First-principles data

When PtPdNi₂Si₂ [P3m1] is calculated with PET-OMat-S (machine-learned potential), the wavenumber of the lowest-lying optical phonon at the Brillouin zone centre (negative if imaginary) is 98.03 1/cm.
We ran DFT-LDA on ZnBiCl [Cmcm] and found that its wavenumber of the lowest-lying optical phonon at the Brillouin zone centre (negative if imaginary) is 24.75 1/cm.
When D022 VNi3 [I4/mmm] (+2.25% shear strain between [100] and [001]) is calculated with DFT (PBEsol), the wavenumber of the lowest-lying optical phonon at the Brillouin zone centre (negative if imaginary) is 209.9 1/cm.
We ran DFT (r2SCAN) on BeHF [I2₁2₁2₁] (-2% (100) biaxial strain) and found that its wavenumber of the lowest-lying optical phonon at the Brillouin zone centre (negative if imaginary) is 135.6 1/cm, its mean electronic dielectric constant ε_∞ is 2.113 and its isotropically averaged refractive index n(λ → ∞) is 1.454.
We ran DFT (PBEsol) on NaAuH2 [R-3m] and found that its wavenumber of the lowest-lying optical phonon at the Brillouin zone centre (negative if imaginary) is 142.0 1/cm, its mean electronic dielectric constant ε_∞ is 6.650 and its isotropically averaged refractive index n(λ → ∞) is 2.579.
When K₂ZnO₂ [Ibam] is calculated with DFT (PBEsol), the wavenumber of the lowest-lying optical phonon at the Brillouin zone centre (negative if imaginary) is 51.44 1/cm, the mean electronic dielectric constant ε_∞ is 3.357 and the isotropically averaged refractive index n(λ → ∞) is 1.832.
When GeSi5N8 [F-43m] (-1.6% uniaxial strain along [111]) is calculated with DFT (r2SCAN), the wavenumber of the lowest-lying optical phonon at the Brillouin zone centre (negative if imaginary) is 296.1 1/cm, the directionally averaged lattice thermal conductivity κ_L at 300 K is 90.32 W/m-K, the κ_L perpendicular to c at 300 K is 89.06 W/m-K, the lattice thermal conductivity in the c direction at 300 K is 92.84 W/m-K and the directionally averaged lattice thermal conductivity at 300 K without isotope scattering is 96.74 W/m-K.
We ran vdW-DF2 on TiCu₂Al [Fm-3m] and found that its wavenumber of the lowest-lying optical phonon at the Brillouin zone centre (negative if imaginary) is 131.9 1/cm.